Within r2SCAN, Sc2Fe2RuAl (C2/m) (remark: the magnetic order is undecided) is found to have a net magnetic moment of 0.00 μB/atom.
ordered Mg4.5Hg0.5Al2Se8 (C2) was studied in r2SCAN, where its energy above competing phases equals 28 meV/atom.
Within r²SCAN+rVV10, RbKNa2Bi2Si2O7(CO3)2 (P2) is found to have a density-of-states mass of the electrons of 0.97 mₑ, a density-of-states mass of the holes of 3.29 mₑ, an electrons' least distance to the next band, among the states near their edge of 0.20 eV, an electron mass in the lightest direction of 0.81 mₑ, an electron mass in the heaviest direction of 1.24 mₑ and a distance from the electrons' edge to the other spin's of 0.00 eV.
V_Fe (q = 0) in Y2Fe3Si6 (P-3m1) was studied in r2SCAN, where its change of the net moment by a vacancy equals 1.49 μB.
Within r2SCAN, the CoPt2(101) surface (I4/mmm) is found to have a work function of 4.86 eV.
KNaCuNbOTe3 (P21/c) was studied in HSE06, where its calculated least direct gap equals 2.00 eV and its calculated band gap with spin-orbit coupling equals 1.91 eV.
BaNd5Te8 (I-4) was studied in r²SCAN+rVV10, where its shear modulus equals 23 GPa and its Young's modulus equals 61 GPa.
Within r²SCAN+rVV10, Sc2BiO (P4/nmm) is found to have a volume of 18.5 Å³/atom.
Within r2SCAN, BeAl2O4 (Pnma) is found to have a calculated band gap of 7.38 eV. Experimentally, it has a band gap of 9.0 eV (chrysoberyl, single crystal).
Within r²SCANh, SrSnTe2 (P-3m1) is found to have a calculated band gap of 1.10 eV.
Within r2SCAN, the Sc2ZrGe3(001) surface (Pnma) is found to have a work function of 3.65 eV.
the BiSn5Se6(100) surface (P2_1/m) was studied in rev-vdW-DF2, where its work function equals 3.98 eV.
Rb2Te3 (Cmc2_1) was studied in r²SCAN+rVV10, where its bulk modulus equals 15 GPa.
Hg3Ga2S6 (P2_1) was studied in r2SCAN, where its density equals 5.89 g/cm³, its energy above competing phases equals 26 meV/atom and its cohesive energy equals 2.73 eV/atom.
In3SbTe2 (P3m1) was studied in r²SCAN+rVV10, where its formation energy equals -0.33 eV/atom.
Within r2SCAN, the (100) surface of LaAuSn (F-43m) (remark: may be polar) is found to have a surface energy of 1.06 J/m2.